Simulation summary

PBEsol on r2SCAN geometries run on monoclinic HfO2(010) between Mo(110) electrodes, model's only Mo atom bonded to six Mo and two O in the electrode in a stack (remark: atoms' shifts narrowly missed their lab check; one small model of the interface) finished: initial-state Mo 3d CLS vs. the electrode-interior average = 0.17 eV